At the HSE06 level, TlK2SbO3 (R3, #146) shows a calculated direct gap E_g^dir of 2.52 eV.

At the r2SCAN level, half-Heusler PtTiGe (F-43m, #216) shows a mass per unit volume of 9.97 g/cm^3, an energy relative to competing phases of -232 meV/atom and an atomization energy per atom of 5.72 eV atom⁻¹.